DFT results

r²SCAN run on Zn3Mo2O9 [P21/m], Pb substituting for Mo (site 2 of 2), 1 in 4 finished: cell spin magnetic moment = 2 Bohr magnetons, highest spin magnetic moment among all atomic sites = 0.845 Bohr magnetons
GGA-PBEsol run on NaHgF3 [R3c], (11-20) surface, 11.7 Å film finished: electron affinity χ = 5.21 eV
HISS run on HfCo6Zn5, thin (010)-oriented layer, about 12 Å thick ({110} on the underlying cubic axes), with In for the outermost Zn finished: calculated bandgap = 0.00 eV
r²SCAN run on MgCd2ZnS4 [R3m], (11-20) surface, 10.0 Å film finished: ionization energy = 6.32 eV
AM05 run on LaAuO(101) surface [P4/nmm, #129], 7.0 Å film finished: calculated minimum direct band gap = 1.015 eV
r²SCAN run on TaFeSi(100) surface [Pnma, #62], 12.2 Å film (remark: doubtful) finished: electron work function = 4.79 eV
r²SCAN run on Ti4GaN2 [Cmcm, #63], N-site O, 12.5% O finished: a-axis lattice constant = 3.128 Å, b = 10.33 Å, lattice parameter c = 10.71 Å, average distance from the dopant site to its 6 nearest neighbors = 2.147 Å, relative change in volume per atom = 0.059 %
r2SCAN+rVV10 run on In3AlN3As [Pm, #6], neutral In on the Al site, 32-atom cell finished: D(E) averaged from about 0.4 eV below to about 0.4 eV above E_F = 0.108 states/eV per atom
HSE06+D3(BJ) run on PtTe [R-3m, #166], Te-site Sn, 1 in 14 finished: D(E) averaged from about 0.4 eV below to about 0.4 eV above E_F = 0.371 states/eV per atom
r2SCAN+D3(BJ) run on WMo8Pt3 [P2/m], neutral Pt vacancy (next to 10 Mo and 2 W), 24-atom cell, from the pure elements (remark: doubtful: it includes the strain energy of another functional's geometry) finished: E_f = 4.51 eV
GGA-PBEsol run on Ca2PdAl3 [P63/mmc, #194] finished: V/N = 19.7 Å³ per atom
mBEEF run on TaV2Fe3(101) surface [P4/mmm, #123], 10.7 Å film (remark: doubtful: it includes the strain energy of another functional's geometry) finished: surface energy γ = 3.06 J m⁻²
PET-MAD-S 1.6 (machine-learned potential) run on BeZn3S4 [P-43m, #215] finished: E_form = -1.07 eV per atom
WC run on AlGaSb2O8 [P2, #3] (remark: doubtful: it includes the strain energy of another functional's geometry) finished: ΔH_mix relative to GaSbO4 (Pnc2) and AlSbO4 (Pnc2) = 1.205 meV/atom
r²SCAN run on Ba3SrCa2Mg2 [Immm, #71] finished: D_calc = 2.794 g/cm³, avg. NN distance r_NN = 3.720 Å, mean Sr–neighbor distance (4 nearest neighbors) = 4.175 Å, mean Ca–neighbor distance (4 nearest neighbors) = 3.552 Å
GGA-PBEsol run on SrNi4In2(101) surface [I4/mcm, #140], 13.8 Å film finished: D(E) averaged from about 0.2 eV below to about 0.2 eV above E_F = 0.861 states/eV per atom